Computed values

Within r2SCAN+U shifted to the HSE06 gap, CaNiFeO(PO4)2 in Pnma is found to have a theoretical energy difference ΔE (absorption onset minus band gap) of 0.10 eV, a photon energy at which the direct absorption coefficient reaches 10 μm⁻¹ of 1.92 eV, a direct contribution to the absorption coefficient at 589 nm of 12 per μm and a maximum theoretical PV efficiency for a 0.5-micrometer-thick absorber (direct absorption only) of 25.0 %.

hexagonal Bi1 Cs4 Na2 Sb1 in P-6m2, No. 187 was studied in r2SCAN shifted to the HSE06 gap+SOC, where its theoretical energy difference ΔE (absorption onset minus band gap) equals 0.43 eV, its photon energy at which the direct absorption coefficient reaches 10 μm⁻¹ equals 1.48 eV, its direct contribution to the absorption coefficient at 589 nm equals 28 per μm and its maximum theoretical PV efficiency for a 0.5-micrometer-thick absorber (direct absorption only) equals 9.7 %.

Within r2SCAN+U shifted to the HSE06 gap, tetragonal Co1 Cr1 Ni1 O4 in P4<sub>1</sub>22, No. 91 is found to have a theoretical energy difference ΔE (absorption onset minus band gap) of 0.10 eV, a photon energy at which the direct absorption coefficient reaches 10 μm⁻¹ of 2.19 eV, a direct contribution to the absorption coefficient at 589 nm of 7.2 per μm and a maximum theoretical PV efficiency for a 0.5-micrometer-thick absorber (direct absorption only) of 26.1 %.

monoclinic Bi3 Se6 Y1 in P2<sub>1</sub>/m, No. 11 was studied in r2SCAN shifted to the HSE06 gap+SOC, where its theoretical energy difference ΔE (absorption onset minus band gap) equals 0.26 eV, its photon energy at which the direct absorption coefficient reaches 10 μm⁻¹ equals 1.60 eV, its direct contribution to the absorption coefficient at 589 nm equals 25 per μm and its maximum theoretical PV efficiency for a 0.5-micrometer-thick absorber (direct absorption only) equals 19.8 %.

Within r2SCAN shifted to the HSE06 gap+SOC, tetragonal Br2 Cs2 I2 Pb1 in I4/mmm, No. 139 is found to have a theoretical energy difference ΔE (absorption onset minus band gap) of 0.00 eV, a photon energy at which the direct absorption coefficient reaches 10 μm⁻¹ of 3.02 eV, a direct contribution to the absorption coefficient at 589 nm of 3.2 per μm and a maximum theoretical PV efficiency for a 0.5-micrometer-thick absorber (direct absorption only) of 26.5 %.

orthorhombic Ag1 S4 Sn1 Y1 in Imma, No. 74 was studied in r2SCAN shifted to the HSE06 gap, where its theoretical energy difference ΔE (absorption onset minus band gap) equals 0.23 eV, its photon energy at which the direct absorption coefficient reaches 10 μm⁻¹ equals 2.75 eV, its direct contribution to the absorption coefficient at 589 nm equals 6.5 per μm and its maximum theoretical PV efficiency for a 0.5-micrometer-thick absorber (direct absorption only) equals 25.1 %.

CoSn3(PO4)4 in Pm was studied in r2SCAN+U shifted to the HSE06 gap, where its theoretical energy difference ΔE (absorption onset minus band gap) equals 0.82 eV, its photon energy at which the direct absorption coefficient reaches 10 μm⁻¹ equals 3.14 eV, its direct contribution to the absorption coefficient at 589 nm equals 0.00 per μm and its maximum theoretical PV efficiency for a 0.5-micrometer-thick absorber (direct absorption only) equals 3.9 %.

Within r2SCAN+rVV10 shifted to the HSE06 gap, monoclinic C<sub>5</sub>H<sub>5</sub>BrCuN<sub>3</sub>O<sub>2</sub> in P2<sub>1</sub>/c, No. 14 is found to have a theoretical energy difference ΔE (absorption onset minus band gap) of 0.12 eV, a photon energy at which the direct absorption coefficient reaches 10 μm⁻¹ of 3.49 eV, a direct contribution to the absorption coefficient at 589 nm of 3.3 per μm and a maximum theoretical PV efficiency for a 0.5-micrometer-thick absorber (direct absorption only) of 22.9 %.